DFT results

polar o-phase (Pca21) Hf$_{0.5}$Zr$_{0.5}$O$_2$ (001) film with 6 layers of metal ions and vacuum on both sides, polar axis c, Hf and Zr in alternate planes, 1×2 cell, with 1 × (F⁻ added on the positive face and O replaced by F on the negative face) per 53 Å² cell | HSE06 on r2SCAN+rVV10 geometries (remark: not checked against measurements; the k-mesh can miss a band edge) | electron affinity (polarization's negative face): 3.34 eV | computed band gap (counting any surface states): 5.1 eV